Simulation summary

When the C₂CeCo (010) surface (No. 9) (5.2 Å thick film) is calculated with HISS (remark: doubtful: this k-mesh is coarse for a metal), the EA is 2.69 eV.